r²SCAN gives VMnCo4Ga2 (space group R-3m) (+3% biaxial strain in the (0001) plane) a total magnetic moment per atom of 0.84 μ_B/atom.
PBEsol predicts that FeSe (iron monoselenide) (space group P6_3/mmc) has a total magnetic moment per atom of 0.93 μ_B/atom.
HLE17 predicts that Co3Al (space group Pm-3m) (+3% biaxial strain in the (001) plane, other dimensions held) has a total magnetic moment per atom of 1.10 μ_B/atom.
PBEsol gives Pu2Rh2In (space group P4/mbm) (+1.6% uniaxial strain along [100]) a total magnetic moment per atom of 1.96 μ_B/atom.
PBEsol predicts that Zn2Co5Fe (space group I4/mmm) has a total magnetic moment per atom of 1.15 μ_B/atom.
PBEsol predicts that NbAu6Ni (space group P4/mmm) (remark: doubtful: two programs disagree under PBEsol) has a total magnetic moment per atom of 0.16 μ_B/atom.
PBEsol gives Ni5Co2Ru2 (space group C2/m) a total magnetic moment per atom of 0.51 μ_B/atom.
BLYP gives MnKAs (space group P4/nmm) (at 4.5 GPa) a total magnetic moment per atom of 0.77 μ_B/atom.
LDA predicts that VN4 (space group P-1) (remark: not the ground state) has a total magnetic moment per atom of 0.31 μ_B/atom.
HSE06 predicts that W3VO8 (space group Immm) (-2.4% uniaxial strain along [001]) has a total magnetic moment per atom of 0.08 μ_B/atom.
LDA predicts that Ni2Pt5Co2Pd (space group P2/m) (+2% uniaxial strain along [100]) has a total magnetic moment per atom of 0.68 μ_B/atom.
PBEsol predicts that CrTiHf2N4 (space group Pmm2) (-1.6% biaxial strain in the (100) plane) (remark: doubtful: the k-mesh, or the interpolation on it, may be too coarse) has a total magnetic moment per atom of 0.24 μ_B/atom.